Simulation summary

1. YCu2 in Imma, dilute Al solute: DFT (r2SCAN) (remark: it replaces Cu; with a chemical potential of -0.25 eV for the replaced atom) heat of solution from its element -0.67 eV